Calculated properties

## NaCu3Mn4O12 in Im-3, No. 204, neutral vacant O site
r2SCAN results
change in net spin moment caused by a single vacancy: -2 μ_B

## Cs2HfO3 in Cmcm, No. 63
r2SCAN results
calculated density: 6.33 g/cm³
decomposition energy (negative if stable): -71 meV/atom
atomization energy per atom: 5.40 eV/atom

## Na4Sn3GeP4 in P3m1, No. 156, (01-11)-oriented surface
r²SCAN+rVV10 results
remark: may be polar
surface energy γ: 0.68 J/m^2

## Ag2CuTaS4 in P-42m, No. 111
r2SCAN results
shear modulus: 15 GPa
E-modulus: 37 GPa

## CoSi2O5 in C2/m, No. 12
r²SCAN+U+rVV10 results
formation energy from the elements: -2.54 eV/atom

## Cs2MgHfS4 in Fddd, No. 70
r²SCAN+rVV10 results
average volume per atom: 33.0 Å³ per atom

## AgPt4Te4 in P-3m1, No. 164
r²SCAN+D4 results
average volume per atom: 22.3 Å³ per atom

## (NO)2(S2O7) in C2/c, No. 15, start: HSE06
G0W0 from HSE06 results
minimum direct G0W0 band gap (HSE06 starting point): 5.16 eV
difference between the lowest direct and fundamental band gaps (E_dir − Eg) from G₀W₀ on top of HSE06: 0.05 eV

## hexagonal GaN
DD-r²SCANH with spin-orbit coupling results
theoretical E_gap: 3.68 eV
expt.: band gap 3.4 eV (2H)

## AuBe7Si in P-3m1, (0001) surface
r2SCAN results
workfunction: 4.39 eV

## Y2Ni4Ga3 in Cmce, No. 64, (101)-oriented surface, nonmagnetic calculation
r2SCAN results
workfunction: 4.07 eV

## LiMgMnIn12Al2As16 in Fmm2, No. 42, (010)-oriented surface
r²SCAN+rVV10 results
surface energy γ: 0.73 J/m^2

## corundum-type Co2O3
r2SCAN results
B0: 282 GPa

## MgHfAs2 in P-3m1, No. 164
r2SCAN results
calculated density: 7.10 g/cm³
decomposition energy (negative if stable): -46 meV/atom
atomization energy per atom: 4.42 eV/atom
Fermi-level density of states: 0.18 per eV per atom

## GaAlAs2O8 in P-1
r²SCAN+rVV10 results
calculated density: 5.65 g/cm³
decomposition energy (negative if stable): 3 meV/atom
atomization energy per atom: 4.94 eV/atom

## NaY2Se3 in P6_3/mmc, No. 194, (0001)-oriented surface, differently terminated
r2SCAN results
surface energy γ: 0.58 J/m^2

## Pt2MnAl in I4/mmm, No. 139
r2SCAN results
shear modulus: 79 GPa
E-modulus: 208 GPa

## Zr7AgGa2 in P4/mmm
r2SCAN results
average volume per atom: 20.4 Å³ per atom

## K3Na2In4I9 in I4/mmm
r²SCAN+rVV10 results
net spin moment: 0.00 Bohr magnetons per atom

## La2FeGaO6 in P2_1/c, No. 14
HSE06 results
formation energy from the elements: -2.76 eV/atom

## PtBe12 in I4/mmm, No. 139, (101)-oriented surface
r2SCAN results
surface energy γ: 1.68 J/m^2

## Li3Ba5Ag2Te5F5 in P-4, No. 81
DD-r²SCANH with spin-orbit coupling results
theoretical E_gap: 3.52 eV

## SrLaCuO4 in I4mm, No. 107
r2SCAN results
average volume per atom: 13.1 Å³ per atom

## CaLa2ZrO6 in P2_1/c, No. 14
HSE06 results
remark: without LO-TO splitting
highest optical phonon frequency at Γ: 667 1/cm

## MgMoB4 in Immm, No. 71
r2SCAN results
formation energy from the elements: -0.35 eV/atom

## Na2Y2Hg3 in I4/mmm, No. 139
r²SCAN+rVV10 results
B0: 19 GPa

## CuMg31Ti7NbN32 in P1, No. 1
r²SCANh results
theoretical E_gap: 2.04 eV

## CuNb2O6 in P2_1/c, No. 14
HSE06 results
theoretical direct band gap: 3.72 eV
calculated density: 5.23 g/cm³
decomposition energy (negative if stable): 30 meV/atom
expt.: CuNb2O6 (phase not stated): density 5.6 g/cm³

## TiPt2Zn in Pmmn, No. 59, (001)-oriented surface
r2SCAN results
ΔE_ads of undissociated H2 at the r²SCAN level: -0.28 eV

## TiCrC2 in P2_1/m, No. 11
r2SCAN results
B0: 259 GPa

## Sc3ReC4 in Immm, No. 71, (100)-oriented surface
r2SCAN results
workfunction: 3.39 eV

## ZrPdSi in Pnma, neutral Zr vacancy, Zr-rich
r2SCAN results
E_f: 4.39 eV